| crystal | space group | functional | result |
|---|---|---|---|
| CaZrCo2 | No. 123 | PET-OMat-S (machine-learned potential) | elastic constant C44 34.49 GPa; Poisson's ratio (Hill average) 0.284; longitudinal speed of sound in a polycrystal 4.863 km/s; transverse speed of sound in a polycrystal 2.669 km/s; elastic Debye temperature 340.0 K |
| CdHgZn4Te6 | No. 156 | Stillinger-Weber (force field) | elastic constant C44 16.00 GPa; Poisson's ratio (Hill average) 0.327; longitudinal speed of sound in a polycrystal 3.496 km/s; transverse speed of sound in a polycrystal 1.774 km/s; elastic Debye temperature 190.3 K |
| Nd6IrO12 | No. 148 | SevenNet-0 (machine-learned potential) | elastic constant C44 46.64 GPa; Poisson's ratio (Hill average) 0.325; longitudinal speed of sound in a polycrystal 5.006 km/s; transverse speed of sound in a polycrystal 2.552 km/s; elastic Debye temperature 341.6 K |
| SrCaBi2O6 | No. 146 | SevenNet-l3i5+D3(BJ) (machine-learned potential) | elastic constant C44 43.91 GPa; highest zone-centre vibration of the computed cell 577.6 cm⁻¹; Poisson's ratio (Hill average) 0.299; longitudinal speed of sound in a polycrystal 4.486 km/s; transverse speed of sound in a polycrystal 2.402 km/s; elastic Debye temperature 321.0 K |
| CaCu2P4 | No. 139 | SevenNet-0 (machine-learned potential) | elastic constant C44 9.50 GPa; Poisson's ratio (Hill average) 0.418; longitudinal speed of sound in a polycrystal 4.701 km/s; transverse speed of sound in a polycrystal 1.766 km/s; elastic Debye temperature 227.0 K |
| GaBP2 | No. 156 | PET-OMAD-S+D3(BJ) (machine-learned potential) | elastic constant C44 54.37 GPa; Poisson's ratio (Hill average) 0.255; Vickers hardness (empirical estimate) 10.10 GPa; longitudinal speed of sound in a polycrystal 7.208 km/s; transverse speed of sound in a polycrystal 4.135 km/s; elastic Debye temperature 553.0 K |
| WRuSi2 | No. 187 | PET-OMAD-S (machine-learned potential) | elastic constant C44 184.1 GPa; Poisson's ratio (Hill average) 0.317 |
| Na2BaP2 | No. 139 | PET-MAD-S 1.6 (machine-learned potential) | elastic constant C44 32.11 GPa; Poisson's ratio (Hill average) 0.170; longitudinal speed of sound in a polycrystal 4.935 km/s; transverse speed of sound in a polycrystal 3.113 km/s; elastic Debye temperature 350.4 K |
| Be2CdZnS4 | P3m1 | MACE-MPA-0 (machine-learned potential) | elastic constant C44 25.94 GPa; Poisson's ratio (Hill average) 0.304; longitudinal speed of sound in a polycrystal 5.609 km/s; transverse speed of sound in a polycrystal 2.975 km/s; elastic Debye temperature 373.6 K |
| MoZnAl2 | I-4m2 | HSE06 | elastic constant C44 113.7 GPa; Poisson's ratio (Hill average) 0.199; longitudinal speed of sound in a polycrystal 6.985 km/s; transverse speed of sound in a polycrystal 4.284 km/s; elastic Debye temperature 577.0 K |
| BaNbNO2 | No. 99 | PET-OMAD-S (machine-learned potential) | elastic constant C44 85.99 GPa; Poisson's ratio (Hill average) 0.230; longitudinal speed of sound in a polycrystal 5.832 km/s; transverse speed of sound in a polycrystal 3.455 km/s; elastic Debye temperature 470.9 K |
| TaRu2Sb | No. 123 | PET-MAD-S 1.6 (machine-learned potential) | elastic constant C44 32.38 GPa; Poisson's ratio (Hill average) 0.373; longitudinal speed of sound in a polycrystal 4.644 km/s; transverse speed of sound in a polycrystal 2.092 km/s; elastic Debye temperature 278.4 K |